DFT results

Calculations on the encounter complex in the gas-phase protolytic reaction of BBr(OH)2 with H2O yielding B(OH)3 and HBr (in the singlet electronic state) with ωB97X-D3(BJ) yield a boron–bromine distance for the bond that the reaction cleaves of 1.96 Å, a Mayer bond order of the B–Br bond broken in the reaction of 1.14, a hydrogen–oxygen distance for the bond that the reaction cleaves of 0.97 Å, a Mayer bond order of the H–O bond broken in the reaction of 0.97, a B–O distance (bond formed in the reaction) of 3.43 Å and a Mayer bond order (MBO) of the B–O bond created during the reaction of 0.00.

With ωB97X-D3(BJ), we obtain for the reaction of BBr3 with CH3C(O)OH to form BBr2OC(CH3)(O) and HBr in the gas phase a B–Br bond distance (reacting bond, first reactant) of 1.89 Å, a MBO of the reacting B–Br bond in reactant 1 of 1.38, an atomic charge of B in the first reactant from Hirshfeld population analysis of 0.09 e, a bond distance d(H–O) (reactant 2, reacting bond) of 0.97 Å and a Mayer bond order of the second reactant's reacting hydrogen–oxygen bond of 0.95.